Simulation summary

Calculations on the magnesium zinc oxide MgZnO2 (space group P3m1, #156) (biaxial ε∥ = +1.5%, (0001) plane) with DFT-LDA yield an E(ε) − E(0) of 2.974 meV per atom and a mean biaxial stress (tension positive) of 2.765 GPa.
With SevenNet-l3i5 (machine-learned potential), we obtain for the indium gallium antimonide In4GaSb5 (space group Cm, #8) (biaxial ε∥ = +1.2%, (001) plane) an E(ε) − E(0) of 1.577 meV per atom and a mean biaxial stress (tension positive) of 0.597 GPa.
With SevenNet-0 (machine-learned potential), we obtain for a 2D form of cobalt chloride CoCl2 (uniaxial strain εxx = -0.75%, x ∥ shortest lattice vector) an E(ε) − E(0) of 0.234 meV per atom and a uniaxial stress as force per unit width (positive for tension) of -0.278 N/m.
Calculations on the thallium tantalum sulfide TlTaS3 (space group Pnma, #62) (+1.5% strain applied along the [100] axis) with r2SCAN meta-GGA yield an E(ε) − E(0) of 0.286 meV per atom and a σ_uniaxial (tensile > 0) of 0.293 GPa.
Calculations on AgIn (space group R-3m) (+3% biaxial strain in the (0001) plane) with PET-MAD-S 1.6 (machine-learned potential) yield an E(ε) − E(0) of 7.126 meV per atom and a mean biaxial stress (tension positive) of 1.885 GPa.
Calculations on In2CTe (space group R3m, #160) (biaxial ε∥ = +2%, (0001) plane) with GGA-PBEsol yield an E(ε) − E(0) of 7.183 meV per atom and a mean biaxial stress (tension positive) of 2.529 GPa.
Calculations on the cesium thallium fluoride CsTlF3 (space group Fm-3m, #225) (biaxial ε∥ = -1%, (001) plane) with PET-MAD-S 1.6 (machine-learned potential) yield an E(ε) − E(0) of 1.181 meV per atom and a mean biaxial stress (tension positive) of -0.866 GPa.
Calculations on the strontium hafnium zirconium oxide Sr2HfZrO6 (space group P4/mbm, #127) (biaxial ε∥ = -1.2%, (001) plane) with GGA-PBE yield an E(ε) − E(0) of 3.922 meV per atom and a mean biaxial stress (tension positive) of -3.541 GPa.